DFT results

ordered InAs$_{0.75}$Sb$_{0.25}$ (Pmm2, #25) was studied in PET-OMat-S (machine-learned potential), where its bulk modulus equals 45 GPa.
Within HSE03, Pb3STe2 (I4/mmm) (+1.6% biaxial strain in the (001) plane) is found to have a calculated band gap of 0.7 eV.
ordered W$_{0.25}$Mo$_{0.75}$Te$_2$ (P$\bar{6}$m2, #187) (+3% strain applied along the [1$\bar{1}$00] axis) was studied in rVV10, where its hole mass (harmonic mean over directions) equals 1.404 m_e, its energy relative to the unstrained cell equals 7.377 meV/atom and its uniaxial stress, positive in tension equals 2.903 GPa.
CoPtAl$_2$ (P4/mmm, #123) was studied in DFT-PBE, where its density equals 9.676 g/cm³, its mean distance to the nearest neighbour equals 2.546 Å, its lattice constant a equals 2.999 Å, its lattice constant c equals 5.877 Å and its mean distance from the Pt site to its 8 nearest neighbours equals 2.653 Å.
ordered Mo$_{0.75}$W$_{0.25}$Si$_2$ (Immm, #71) (+0.5% equibiaxial strain in (010)) was studied in DFT-PBE, where its density of states within about 0.4 eV of the Fermi level equals 0.125 states/eV per atom, its energy relative to the unstrained cell equals 0.903 meV/atom and its mean in-plane stress, positive in tension equals 2.344 GPa.
Within DFT-PBEsol, ordered Ti$_{0.5}$Zr$_{0.5}$GeO$_4$ (I$\bar{4}$m2, #119) (cell parameters taken from HfZrGe$_2$O$_8$) (remark: doubtful) is found to have an electron effective mass of 3.62 electron masses.
Within DFT-PBE, Hg$_2$Bi (Fd$\bar{3}$m, #227) is found to have a lowest optical phonon at the zone centre (negative if imaginary) of -34.80 cm⁻¹.
Within PBE+U, SrEr$_2$Fe$_2$O$_7$ (I4/mmm, #139) is found to have a lattice constant a of 3.876 Å and a lattice constant c of 19.75 Å.
Within PET-OMAD-S (machine-learned potential), Zn3Ag3AsP2 (P-6) (remark: without LO-TO splitting) is found to have a highest zone-center phonon of 282 cm⁻¹.
In the lab, AgSbSe2 (halite, Fm-3m) shows a density of 6.6 g/cm³. Within DFT-r2SCAN, silver antimony diselenide (P4/mmm, #123) is found to have a lattice constant a of 4.089 Å, a lattice constant c of 5.623 Å, a density of 6.843 g/cm³, a mean distance to the nearest neighbour of 2.812 Å, a shortest distance from Ag to its first shell of neighbours of 2.812 Å and a longest distance from Ag to its first shell of neighbours of 2.892 Å.
WHfTe$_4$ (P3m1, #156) was studied in optB86b-vdW, where its density of states within about 0.2 eV of the Fermi level equals 0.338 states/eV per atom.
A 2D slab of ordered In$_{0.5}$Ga$_{0.5}$S was studied in DFT-r2SCAN (remark: doubtful), where its electron affinity equals 4.2 eV.
Sn2GeSi3N8 (Pm) was studied in DFT-PBEsol (remark: doubtful), where its hole mass (harmonic mean over directions) equals 1.762 m_e.
Li2CaI4 (P-42m) was studied in LAK, where its calculated smallest direct gap equals 4.535 eV.
AgAl$_5$Se$_8$ (F$\bar{4}$3m, #216) was studied in DFT-PBE, where its electron effective mass equals 0.09 electron masses.
Within rev-vdW-DF2, NiP$_2$TiSe$_6$ (C2, #5) (remark: doubtful: the gap is so narrow that the bands may be crossed or inverted) is found to have a calculated band gap of 0.0 eV.